Compound  Space group  Case  Functional  Remark  Result  measured
HLiPd  P4/mmm  -  PBE  -  mean atomic volume 10.2 A^3/atom  -
Rh<sub>2</sub>Sb  Pnma  -  PBE  -  mass density 11.04 g/cc; E<sub>compound</sub> − E<sub>competing</sub> phases -10 meV atom⁻¹; cohesion energy 5.04 eV per atom; electronic density of states at the Fermi level N(E<sub>F</sub>) 0.66 per eV per atom  -
pyrite-type cobalt phosphosulphide  -  -  PBE  -  bulk elastic modulus 155 GPa  -
ordered CsIn<sub>0.5</sub>Ga<sub>0.5</sub>H<sub>2</sub>  P2<sub>1</sub>/m  -  r2SCAN  -  calculated minimum direct band gap 0.79 eV  -
gamma-FeH<sub>2</sub>Ti  Cmmm  -  PBE  -  shear elastic modulus 80 GPa; Young's modulus 207 GPa  -
LuO<sub>4</sub>Pa  I4<sub>1</sub>/amd  -  r2SCAN  -  net spin moment 0.00 μ_B/atom  -
ordered K<sub>0.6</sub>Na<sub>0.4</sub>MnO<sub>2</sub>  C2/m  -  r²SCAN+U+rVV10  -  calculated band gap E<sub>g</sub> 2.29 eV  -
MnO<sub>6</sub>Sr<sub>2</sub>Tc  R-3  -  r2SCAN  -  ΔH<sub>f</sub> -2.51 eV per atom  -
Au<sub>3</sub>KS<sub>2</sub>  P-3m1  -  an optimally tuned hybrid (PBE-based)  -  short-range HFX fraction α<sub>SR</sub> (tuned) 32.0 %; ⟨r²⟩ − ⟨r⟩² of the Wannier function used for tuning 1.40 Å²  -
AuHfIn  P6<sub>3</sub>/mmc  -  r2SCAN  -  mean atomic volume 19.8 A^3/atom  -
CaLa3Ni4O12  P-42m  -  r2SCAN  -  mean atomic volume 10.9 A^3/atom  -
LuNaTe<sub>2</sub>  P6<sub>3</sub>/mmc  -  HSE06  -  calculated minimum direct band gap 2.67 eV  -
F<sub>4</sub>Ni<sub>5</sub>O<sub>8</sub>V<sub>2</sub>  P-1  -  r²SCAN+rVV10  -  mass density 4.83 g/cc; E<sub>compound</sub> − E<sub>competing</sub> phases 34 meV atom⁻¹; cohesion energy 5.26 eV per atom  -
AlF<sub>7</sub>LiMn  Cc  -  r²SCAN+U  the magnetic order is undecided  net spin moment 0.40 μ_B/atom  -
AcCuOS  P4/nmm  -  r2SCAN  -  ΔH<sub>f</sub> -2.24 eV per atom  -
CsK2AuO2  Pnma  -  r2SCAN  -  electronic contribution to the dielectric constant from r2SCAN 3.42  -
IrVO4  P21212  -  r2SCAN  -  mean atomic volume 9.9 A^3/atom  -
La(OH)<sub>3</sub>·5H<sub>2</sub>O  Cm  compare: mixture  LDA  -  V<sub>LDA</sub> 8.59 A^3/atom; energy of formation ΔE<sub>f</sub> (DFT-LDA) -1.590 eV per atom  -
TlNbTe2  P-3m1  -  r2SCAN  -  ΔH<sub>f</sub> -0.39 eV per atom  -
Bi<sub>3</sub>Sr<sub>2</sub>  Pnna  -  r2SCAN  -  ΔH<sub>f</sub> -0.84 eV per atom  -
B<sub>2</sub>P<sub>3</sub>  Cmc2<sub>1</sub>  -  HSE06  -  calculated band gap E<sub>g</sub> 1.07 eV  -
CrI<sub>4</sub>Rb<sub>2</sub>  Cmce  -  r²SCAN+rVV10  -  ΔH<sub>f</sub> -1.22 eV per atom  -
Al<sub>6</sub>Mo  Cmcm  -  r2SCAN  -  mean atomic volume 16.6 A^3/atom  -
NaO<sub>9</sub>Os<sub>2</sub>Ra<sub>3</sub>  P-3m1  -  r2SCAN  -  mean atomic volume 14.4 A^3/atom  -
B<sub>2</sub>O<sub>7</sub>Sr<sub>2</sub>Zn<sub>2</sub>  P-6  -  r2SCAN  -  net spin moment 0.00 μ_B/atom  -
Ca<sub>2</sub>MnO<sub>3</sub>  P-3m1  double counting: following, kelvin: 600  PBEsol+DMFT at 600 K  -  proportion of states on the magnetic ions at the poorer edge of the DMFT band gap, defined as 0 if the gap is absent or set by a broad band 13 %; site-averaged persistent magnetic moment μ_Mn in DMFT 4.9 μB  -
CCeFe<sub>2</sub>P  Cmcm  -  r2SCAN  -  mean atomic volume 13.8 A^3/atom  -
LiNbO3  R-3  -  HSE06  -  calculated minimum direct band gap 5.69 eV; mass density 4.12 g/cc; E<sub>compound</sub> − E<sub>competing</sub> phases 72 meV atom⁻¹  LiNbO3 (R3c): smallest direct gap 4.0 eV (single crystal, 298 K, direct transition); LiNbO3 (point group 3m, R3c): density 4.7 g/cm³ (single crystal)
GdPt4In  C2221  -  r2SCAN  -  ΔH<sub>f</sub> -0.88 eV per atom  -
C<sub>12</sub>ClF<sub>5</sub>Pb<sub>3</sub>  P1  -  r²SCAN+rVV10  -  net spin moment 0.00 μ_B/atom  -
YOBr (yttrium oxide bromide)  P4/nmm  -  r²SCAN+D3  -  mean atomic volume 20.2 A^3/atom  -
Al<sub>2</sub>S<sub>2</sub>Te  I4<sub>1</sub>md  -  HSE06 with spin-orbit coupling  -  difference between the direct and fundamental band gaps (HSE06+SOC) 0.02 eV; HSE06 band gap reduction due to spin-orbit coupling 0.07 eV  -